Computed values

With HSE06 hybrid DFT, we obtain for Ta6FeBi2 in P-62m, #189 a ΔHf of 0.3 eV atom⁻¹.

With WC, we obtain for WTiSn2Te8 in C2/m, #12 (remark: doubtful: it includes the strain energy of another functional's geometry) a ΔHf of -0.2 eV atom⁻¹.

With GGA-PBEsol, we obtain for Co2Pt3Cu2 in R3m, #160 (remark: doubtful) a ΔHf of 0.0 eV atom⁻¹.

Calculations on RuRhCo2Al4 in I4/mmm with BLYP (remark: doubtful: it includes the strain energy of another functional's geometry) yield a ΔHf of -0.7 eV atom⁻¹.

With SevenNet-0 (machine-learned potential), we obtain for PdNiCuSn in Pmmm, #47 a ΔHf of -0.3 eV atom⁻¹.

With r2SCAN meta-GGA, we obtain for Pt6CdAl in P4/mmm a ΔHf of -0.5 eV atom⁻¹.

With r2SCAN meta-GGA, we obtain for CsAu2P in I4_1/amd, #141 a ΔHf of -0.5 eV atom⁻¹.

Calculations on BaRh3Cd2 in P6/mmm, #191 with rev-vdW-DF2 (remark: doubtful: it includes the strain energy of another functional's geometry) yield a ΔHf of 0.0 eV atom⁻¹.

With GGA-PBEsol, we obtain for Sc6In2BN in P4/mmm, #123 a ΔHf of -0.8 eV atom⁻¹.

Calculations on In3Se in R-3m, #166 with GGA-PBEsol yield a ΔHf of -0.2 eV atom⁻¹.

Calculations on FeIr2Al3 in P4/mmm, #123 with MS0 yield a ΔHf of -0.9 eV atom⁻¹.

With r2SCAN meta-GGA, we obtain for Nb4Mo2Si3Ge in Imma a ΔHf of -0.5 eV atom⁻¹.